crystal & symmetry & system & theory & remark & result \\
\hline
calcium gadolinium oxide Ca3Gd4O9 & R3 & sodium incorporated on the calcium sublattice (site 2 of 3), 1 in 6 & DFT (r2SCAN) & - & net spin moment of the cell 55 μB; largest spin moment on one atom 6.919 μB \\
NaNiSO4F & C2/c & calcium incorporated on the sodium sublattice, 1 in 4 & DFT (PBEsol) & not the ground state & net spin moment of the cell 7 μB; largest spin moment on one atom 1.477 μB \\
ordered Hf0.75Zr0.25O2 & C2/m & neutral hafnium monovacancy (site 2 of 2), 36-atom cell & BEEF-vdW & - & net spin moment of the cell 4 μB; largest spin moment on one atom 0.685 μB \\
delafossite CuGaO2 & R-3m & Ru substituting for Ga, 25% Ru & SCAN+rVV10 & - & net spin moment of the cell 1 μB \\
brownmillerite-type Ca2Al2O5 & - & rhenium incorporated on the aluminum sublattice (4-fold site), 1 in 8 & MVS & - & net spin moment of the cell 1.988 μB; largest spin moment on one atom 1.453 μB \\
Ba3Sb2P & P-62m & tin incorporated on the antimony sublattice, 8.33% Sn & hybrid DFT (HSE06) & - & net spin moment of the cell 1 μB; largest spin moment on one atom 0.226 μB \\
orthorhombic Ba2SiO4 & Pnma & gallium incorporated on the silicon sublattice, 1 in 4 & AM05 & - & net spin moment of the cell 0.987 μB; largest spin moment on one atom 0.291 μB \\
perovskite GdInO3 & - & neutral gadolinium monovacancy, 40-atom cell & hybrid DFT (HSE06) & doubtful: the run may have ended in a false, metastable or unconverged electronic or spin state & net spin moment of the cell 46 μB \\
lanthanum yttrium scandium oxide La2YScO6 & Pm & strontium incorporated on the lanthanum sublattice (site 2 of 2), 1 in 8 & DFT (r2SCAN) & doubtful: the cell isn't fully relaxed & net spin moment of the cell 1 μB; largest spin moment on one atom 0.146 μB \\
AgCrO3F & C2/m & nitrogen incorporated on the oxygen sublattice (1-fold site), 8.33% N & rVV10 & - & net spin moment of the cell 1 μB; largest spin moment on one atom 0.282 μB \\
smirnite (Bi2TeO5) & - & gallium incorporated on the tellurium sublattice, 1 in 4 & DFT (r2SCAN) & - & net spin moment of the cell 1 μB; largest spin moment on one atom 0.180 μB \\
ZrS2I2 & C2/m & neutral zirconium monovacancy, 30-atom cell & optB88-vdW & doubtful & net spin moment of the cell 0.467 μB; largest spin moment on one atom 0.236 μB \\
MgSiO3 post-perovskite & Cmcm & tantalum incorporated on the magnesium sublattice, 1 in 12 & DFT (r2SCAN) & - & net spin moment of the cell 1 μB; largest spin moment on one atom 0.526 μB \\
strontium zinc fluoride Sr4Zn3F14 & P-62m & oxygen incorporated on the fluorine sublattice (site 4 of 4), 1 in 28 & r2SCAN+rVV10 & - & net spin moment of the cell 1 μB; largest spin moment on one atom 0.440 μB \\
calcium chromium fluoride CaCrF5 & C2/c & bromine incorporated on the fluorine sublattice (site 2 of 3), 1 in 20 & r2SCAN+rVV10 & - & net spin moment of the cell 12 μB; largest spin moment on one atom 2.523 μB \\
Nb2Si25C27 & R3m & far pair & DFT-LDA & doubtful: the moment doesn't fit the electron count, so bands are partly filled on this k-mesh & net spin moment of the cell 0.518 μB; largest spin moment on one atom 0.122 μB \\
Ga3BAs4 & P1 & tellurium incorporated on the boron sublattice, 1 in 4 & DFT-LDA & - & net spin moment of the cell 0.960 μB; largest spin moment on one atom 0.350 μB \\
RuCo2Ni3Al6 intermetallic & Pmm2 & neutral ruthenium-on-cobalt antisite defect (next to 8 Al, 3 Co and 3 Ni), 24-atom cell & hybrid DFT (HSE06) & doubtful & net spin moment of the cell 1.895 μB; largest spin moment on one atom 1.289 μB \\
MgAl2O4 spinel & - & molybdenum incorporated on the magnesium sublattice, 1 in 8 & DFT (PBEsol) & - & net spin moment of the cell 4 μB; largest spin moment on one atom 2.210 μB \\
β-ZnMoO4 & - & hydrogen incorporated on the oxygen sublattice (2-fold site), 1 in 16 & DFT (r2SCAN) & - & net spin moment of the cell 1 μB \\
gallium selenide GaSe & P-6m2 & hafnium incorporated on the gallium sublattice (site 1 of 2), 1 in 16 & optB88-vdW & doubtful & net spin moment of the cell 0.000 μB; largest spin moment on one atom 0.000 μB \\
ordered PbZr0.5Ti0.5O3 & Cm & hydrogen incorporated on the oxygen sublattice (next to 2 Zr), 1 in 18 & AM05 & doubtful & net spin moment of the cell 0.460 μB; largest spin moment on one atom 0.214 μB \\
SrBiFeTiO6 & R3 & Se substituting for O (next to 1 Fe and 1 Ti), 1 in 24 & r2SCAN+rVV10 & not the ground state & net spin moment of the cell 20 μB; largest spin moment on one atom 3.897 μB \\
CsHS2O7 & P-1 & nitrogen incorporated on the oxygen sublattice (site 7 of 7), 1 in 28 & DFT-LDA & - & net spin moment of the cell 1 μB; largest spin moment on one atom 0.694 μB \\